Simulation summary

| Crystal | Case | Theory | Remark | Result |
|---|---|---|---|---|
| clean (100)-oriented TiN surface | reaction Ru(tmm)(CO)3 → Ru(tmm)(CO)2* + CO* (Ru(tmm)(CO)3 = tricarbonyl(trimethylenemethane)ruthenium) at a full inhibitor layer of benzenethiol (bound by PhSH → C6H5S* + ½ H2; 2.8 per nm²), less one molecule per cell,, supercell area 1.78 nm², p_gas = 10 Pa | transition-state theory on rev-vdW-DF2//r2SCAN+rVV10 | not checked against measurements; a spectator ligand has slipped on or left its metal; an unconfirmed saddle; with estimated vibrations | lg(k_rev/s⁻¹), T = 250 °C -0.5 |
| bare Cu(111) | reaction [C5H7O2]* + Hf(MeCp)2Me(OMe) → Me* + [C5H7O2]Hf(MeCp)2(OMe)* (Hf(MeCp)2Me(OMe) = methoxo(methyl)bis(methylcyclopentadienyl)hafnium) at a full inhibitor layer of acetylacetone (enol) (bound by Hacac → C5H7O2* + ½ H2; 2.7 per nm²), 1.48 nm² cell, gas at 10 Pa | transition-state theory on r2SCAN+rVV10 | not checked against measurements; a product has no bond to the surface, and might desorb; from a constrained structure, not a true saddle; the true top may be higher; with estimated vibrations | lg(k_rev/s⁻¹), T = 250 °C -4.9 |
| clean (110) facet of W | reaction Hf(NMe2)4 → C8H23HfN4* + H* (by C-H scission; Hf(NMe2)4 = tetrakis(dimethylamido)hafnium) at a full inhibitor layer of acetic acid (bound by AcOH → C2H3O2* + ½ H2; 7.4 per nm²), less one molecule per cell,, supercell area 1.48 nm², p_gas = 10 Pa | transition-state theory on r2SCAN+rVV10 | not checked against measurements; a product has no bond to the surface, and might desorb; with estimated vibrations | lg(k_rev/s⁻¹), T = 250 °C 5.1 |
| a-HfO2 with a surface OH coverage of 6.7 per nm² | reaction O-H* + Hf(OtBu)4 → O-Hf(OtBu)3* + tBuOH (Hf(OtBu)4 = tetrakis(tert-butoxo)hafnium) at a full inhibitor layer of (dimethylamino)trimethylsilane (bound by SiMe3(NMe2) + H* → SiC3H9* + C2H7N; 2.5 per nm²), less one molecule per cell,, supercell area 1.19 nm², p_gas = 10 Pa | transition-state theory on optB88-vdW//r2SCAN+rVV10 | not checked against measurements; one patch of a glass that a learned potential made; with estimated vibrations | lg(k_rev/s⁻¹), T = 250 °C 11.8; log10 of the reaction probability per impingement at T = 250 °C -9.8 |
| a-Al2O3 with a surface OH coverage of 7.2 per nm² | reaction O-H* + AsH3 → O-AsH2* + H2, supercell area 1.11 nm², p_gas = 10 Pa | transition-state theory on optB88-vdW//r2SCAN+rVV10 | r2SCAN+rVV10 missed its lab check on sticking probabilities; a lower path may exist; a product has no bond to the surface, and might desorb; includes a surface proton's move; one patch of a glass that a learned potential made; the slab has a lower form | lg(k_rev/s⁻¹), T = 250 °C -1.0 |
| bare Ru(0001) | reaction [CH3O3S]* + Ru(tmm)(CO)3 → [CH3O3S]Ru(tmm)(CO)2* + CO (Ru(tmm)(CO)3 = tricarbonyl(trimethylenemethane)ruthenium) at a full inhibitor layer of methanesulfonic acid (bound by MeSO3H → CH3SO3* + ½ H2; 5.7 per nm²), 1.57 nm² cell, gas at 10 Pa | transition-state theory on optB88-vdW//r2SCAN+rVV10 | not checked against measurements; a product has no bond to the surface, and might desorb; an unconfirmed saddle; with estimated vibrations | lg(k_rev/s⁻¹), T = 250 °C 3.0 |
| a-SiO2 with a surface OH coverage of 4.1 per nm² | reaction O-H* + Ru(EtCp)(dmpd) → O-Ru(EtCp)* + Hdmpd (Ru(EtCp)(dmpd) = (2,4-dimethylpentadienyl)(ethylcyclopentadienyl)ruthenium) at a full inhibitor layer of acetic acid (bound by AcOH + OH* → C2H3O2* + H2O; 3.4 per nm²), supercell area 1.45 nm², p_gas = 10 Pa | transition-state theory on HSE06-D3(BJ)//r2SCAN+rVV10 | not checked against measurements; from a constrained structure, not a true saddle; one patch of a glass that a learned potential made; the slab has a lower form; with estimated vibrations | lg(k_rev/s⁻¹), T = 250 °C 11.8; log10 of the reaction probability per impingement at T = 250 °C -17.0 |
| clean (110) facet of Mo | reaction InMe3 → InMe2* + Me* (InMe3 = trimethylindium) at a full inhibitor layer of butanethiol (bound by BuSH → C4H9S* + ½ H2; 5.9 per nm²), less one molecule per cell,, supercell area 1.54 nm², p_gas = 10 Pa | transition-state theory on r2SCAN+rVV10 | not checked against measurements; from a constrained structure, not a true saddle; other bonds change too; the inhibitors move aside, over an unknown barrier; the top may be a constrained point on the way into the layer; with estimated vibrations | lg(k_rev/s⁻¹), T = 250 °C -3.5 |